DFT results

transition-state theory on rev-vdW-DF2//r2SCAN+rVV10 predicts that the reaction [C5H9O2]* + MoCl5 → Cl* + [C5H9O2]MoCl4 at a full inhibitor layer of pivalic acid (bound by tBuCOOH + OH* → C5H9O2* + H2O; 2.8 per nm²), less one molecule per cell, on non-crystalline SiO₂ with 4.1 surface OH groups per square nanometer (1.45 nm² cell, gas at 10 Pa) (remark: not checked against measurements; a higher saddle may lie on the way; an unconfirmed saddle; one patch of a glass that a learned potential made; the slab has a lower form; with estimated vibrations) has a log10 of the net rate per site in s⁻¹, ignoring competing reactions (250 °C) of -14.7, a log10 of the net rate per site in s⁻¹, ignoring competing reactions (400 °C) of -11.5 and a log10 of the net rate per site in s⁻¹, ignoring competing reactions (550 °C) of -9.5.
transition-state theory on optB88-vdW//r2SCAN+rVV10 gives the reaction [C2H3O2]* + Ru(dmpd)2 → dmpd* + [C2H3O2]Ru(dmpd) (Ru(dmpd)2 = bis(2,4-dimethylpentadienyl)ruthenium) at a full inhibitor layer of acetic acid (bound by AcOH + NH2* → C2H3O2* + NH3; 4.3 per nm²) on amorphous Si3N4 with 4.3 NH2 and 4.3 NH per nm² (1.16 nm² cell, gas at 10 Pa) (remark: not checked against measurements; from a constrained structure, not a true saddle; its edge-sharing tetrahedra may be unusually reactive; one patch of a glass that a learned potential made; the final products' energy is unknown; the slab has a lower form; with estimated vibrations) a log10 of the net rate per site in s⁻¹, ignoring competing reactions (150 °C) of -56.8, a log10 of the net rate per site in s⁻¹, ignoring competing reactions (250 °C) of -46.4 and a log10 of the net rate per site in s⁻¹, ignoring competing reactions (350 °C) of -39.2.
transition-state theory on rev-vdW-DF2//r2SCAN+rVV10 predicts that the reaction MeSO3H → CH3O3S* + H* (by C-H scission; MeSO3H = methanesulfonic acid) on bare Cu(111) (0.88 nm² cell, gas at 10 Pa) (remark: this method missed its lab check on sticking probabilities; assumes that the H is carried off; with estimated vibrations) has a log10 of the net rate per site in s⁻¹, ignoring competing reactions (150 °C) of -10.6, a log10 of the net rate per site in s⁻¹, ignoring competing reactions (250 °C) of -8.5, a log10 of the net rate per site in s⁻¹, ignoring competing reactions (350 °C) of -7.1 and a log10 of the net rate per site in s⁻¹, ignoring competing reactions (450 °C) of -6.1.
transition-state theory on rev-vdW-DF2//r2SCAN+rVV10 gives the reaction O-H* + HfCp2Cl2 → O-Hf(C5H5)Cl2* + CpH (HfCp2Cl2 = dichlorobis(cyclopentadienyl)hafnium) at a full inhibitor layer of butanethiol (bound by BuSH + OH* → C4H9S* + H2O; 3.3 per nm²) on non-crystalline HfO₂ with 6.7 surface OH groups per square nanometer (1.19 nm² cell, gas at 10 Pa) (remark: not checked against measurements; a surface atom is drawn up, over an unknown barrier; from a constrained structure, not a true saddle; one patch of a glass that a learned potential made; with estimated vibrations) a log10 of the net rate per site in s⁻¹, ignoring competing reactions (150 °C) of -20.9, a log10 of the net rate per site in s⁻¹, ignoring competing reactions (250 °C) of -17.4 and a log10 of the net rate per site in s⁻¹, ignoring competing reactions (350 °C) of -14.9.
transition-state theory on r2SCAN+rVV10 predicts that the reaction Ru(EtCp)2 → C14H17Ru* + H* (by C-H scission; Ru(EtCp)2 = bis(ethylcyclopentadienyl)ruthenium) at a full inhibitor layer of butanal (bound by butanal → C4H7O* + ½ H2; 6.1 per nm²), less one molecule per cell, on bare Co(0001) (1.47 nm² cell, gas at 10 Pa) (remark: not checked against measurements; assumes that the H is carried off; the reference layer relaxed to a lower form; with estimated vibrations) has a log10 of the net rate per site in s⁻¹, ignoring competing reactions (150 °C) of -11.7, a log10 of the net rate per site in s⁻¹, ignoring competing reactions (250 °C) of -9.7 and a log10 of the net rate per site in s⁻¹, ignoring competing reactions (350 °C) of -8.3.
transition-state theory on optB88-vdW//r2SCAN+rVV10 gives the reaction [C2H3O2]* + Mo(MeCp)(CO)2(NO) → [C2H3O2]Mo(MeCp)(CO)(NO)* + CO (Mo(MeCp)(CO)2(NO) = dicarbonyl(methylcyclopentadienyl)(nitrosyl)molybdenum) at a full inhibitor layer of acetic acid (bound by AcOH → C2H3O2* + ½ H2; 5.6 per nm²) on bare TiN(100) surface (1.78 nm² cell, gas at 10 Pa) (remark: not checked against measurements; a higher saddle may lie on the way; an unconfirmed saddle; other bonds change too; with estimated vibrations) a log10 of the net rate per site in s⁻¹, ignoring competing reactions (150 °C) of -22.9, a log10 of the net rate per site in s⁻¹, ignoring competing reactions (250 °C) of -19.2 and a log10 of the net rate per site in s⁻¹, ignoring competing reactions (350 °C) of -16.7.
transition-state theory on optB88-vdW//r2SCAN+rVV10 predicts that the reaction MoOF4 → MoOF3* + F* at a full inhibitor layer of bis(dimethylamino)dimethylsilane (bound by SiMe2(NMe2)2 → SiC6H17N2* + ½ H2; 2.0 per nm²), less one molecule per cell, on bare Mo(110) (1.54 nm² cell, gas at 10 Pa) (remark: not checked against measurements; the product can fall back, so it assumes a further step that takes 1 s; with estimated vibrations) has a log10 of the net rate per site in s⁻¹, ignoring competing reactions (250 °C) of 2.8, a log10 of the net rate per site in s⁻¹, ignoring competing reactions (400 °C) of 2.2 and a log10 of the net rate per site in s⁻¹, ignoring competing reactions (550 °C) of 1.8.
transition-state theory on r2SCAN+rVV10 gives the reaction WCl5 → WCl4* + Cl* at a full inhibitor layer of aniline (bound by aniline → C6H6N* + ½ H2; 2.0 per nm²), less one molecule per cell, on bare W(110) (1.48 nm² cell, gas at 10 Pa) (remark: not checked against measurements; the product can fall back, so it assumes a further step that takes 1 s; with estimated vibrations) a log10 of the net rate per site in s⁻¹, ignoring competing reactions (250 °C) of 1.3, a log10 of the net rate per site in s⁻¹, ignoring competing reactions (400 °C) of 1.0 and a log10 of the net rate per site in s⁻¹, ignoring competing reactions (550 °C) of 0.8.